First-principles data

CuZnHgBS4 (space group I-4) by SevenNet-l3i5 (machine-learned potential) (remark: doubtful: the cell and its end members may not have kept one structure) -> energy of mixing from CuHg2BS4 and CuZn2BS4 in the I-4 structure -3.596 meV/atom